Formula, Symmetry, Functional, Result
orthorhombic KBa2PaS5, Immm, r2SCAN+rVV10, hole effective mass along the b axis 0.53 m_e; effective hole mass parallel to a 8.1 m_e; hole effective mass along the c axis 13 m_e
triclinic Co(AsF6)2, P-1, r2SCAN+U+rVV10 shifted to the HSE06 gap, photon energy hν at the 1 per micron onset of direct absorption 6.03 eV; computed onset energy in excess of the band gap Eg 0.79 eV; photon energy hν at the 10 per micron onset of direct absorption 7.51 eV; coefficient of direct absorption for 589 nm light 0.00 per μm; ideal solar cell efficiency for a 0.5 μm thick absorber with direct absorption only 0.0 %
orthorhombic CsZnUSe3, Cmcm, r2SCAN+rVV10, effective mass of electrons along the crystallographic a axis 0.24 m_e; electron effective mass along c 0.59 m_e; effective electron mass in the b direction 1.4 m_e
monoclinic KCaVBr6, C2/c, r2SCAN+U+rVV10 shifted to the HSE06 gap, refractive index extrapolated to infinite wavelength 1.79; ion-clamped dielectric constant 3.21; 589 nm refractive index 1.84; static electronic birefringence 0.017; birefringence Δn at 589 nm 0.023; Abbe number (νd) 18